Computed values

r2SCAN+U+rVV10 run on triclinic Mo3O3Cl11 (P1, triclinic) finished: ρ = 2.94 g cm⁻³, energy above the lowest-energy combination of other phases = 59 meV per atom
LDA against the same mixture run on SrCa2Zr2O7 (Cmc21), compare: mixture finished: LDA decomposition energy (compound minus competing-phase mixture) = 31 meV per atom
DFT (PBE) run on cubic CoZrF6 (Fm-3m) finished: net magnetic moment μ = 0.00 Bohr magnetons per atom
r2SCAN meta-GGA run on Ca3SeS2 (P-3m1) finished: V/N = 24.1 Å³ per atom
r2SCAN meta-GGA run on tetragonal BeSiO3 (P4_122, tetragonal) finished: formation energy = -2.89 eV/atom
r2SCAN meta-GGA run on Na2S (Pnma) finished: formation energy = -1.24 eV/atom [lab value: Na2S (Fm-3m): formation enthalpy = -364.8 kJ/mol (298 K)]
HSE06 hybrid DFT run on orthorhombic LiSr2ScSi2 (Pmc2_1, orthorhombic) finished: calculated direct band gap = 1.11 eV
r2SCAN meta-GGA run on rhombohedral ReSbO6 (R-3, rhombohedral) finished: shear elastic modulus = 93 GPa, Young's modulus = 195 GPa